DFT results

Crystal	Symmetry	System	Theory	Remark	Result
AgBaNaS₄Sn	I4̄	pressure: 2 GPa	PBEsol	without LO-TO splitting	ω_max(Γ) 354 cm⁻¹
ordered In₀.₅Ga₀.₅P₀.₂₅Sb₀.₇₅	Cm	pressure: 3 GPa	PBEsol	-	computed minimum direct energy gap 0.199 eV
IrB₄ (iridium boride)	R3̄m	-	r2SCAN	-	volume per atom 8 Å³ per atom
TiCo2Al2	I4/mmm	at 4 GPa	PBEsol	-	volume per atom 13 Å³ per atom
intermetallic V₂MoRu	P4/mmm	-	r2SCAN	-	C13 153.2 GPa; C33 475.0 GPa; C44 98.49 GPa; isotropic Poisson ratio (VRH) 0.299; longitudinal sound velocity vl (polycrystalline) 6.836 km/s; transverse elastic wave velocity in the polycrystal 3.662 km/s
Cl₅Cs₂GeI	I4mm	under biaxial strain of +1.5% in the (110) plane	r2SCAN	-	volume per atom 34 Å³ per atom
intermetallic Mo₅Cu	P4/mmm	-	r2SCAN+SOC	-	density of states within about 0.2 eV of the Fermi energy 0.808 states/eV per atom
C₂GaPTa₄	P6̄m2	-	PBEsol	-	density of states within about 0.2 eV of the Fermi energy 0.325 states/eV per atom; isotropic shear modulus μ (Hill approximation) 132.6 GPa; Young's modulus (Voigt–Reuss–Hill average) 332.6 GPa; C11 371.5 GPa; C12 109.8 GPa; C13 184.1 GPa
intermetallic La₂PtCu	Amm2	under biaxial strain of -1.2% in the (100) plane	HSE06	-	frequency of the lowest Γ-point optical mode (negative values denote imaginary frequencies) 70.46 cm⁻¹
Hf2IrNi3	R-3m	-	PBEsol	-	frequency of the lowest Γ-point optical mode (negative values denote imaginary frequencies) 41.75 cm⁻¹; 300 K lattice-scattering resistivity in the basal plane 60.55 μΩ·cm; phonon-limited resistivity along the c axis at 300 K 61.52 μΩ·cm; total EPC strength λ 0.638; electronic MFP λe (T = 300 K) 2.194 nm
MgGa2SiP4	I-42m	-	r2SCAN+D3(BJ)-ATM	-	volume per atom 20 Å³ per atom
Mg₂PbS₃ (magnesium lead sulfide)	P3̄m1	-	PET-OMat-S (machine-learned potential)	-	C44 44.06 GPa; isotropic Poisson ratio (VRH) 0.244; longitudinal sound velocity vl (polycrystalline) 5.030 km/s; transverse elastic wave velocity in the polycrystal 2.925 km/s; θD from the mean sound velocity 351.4 K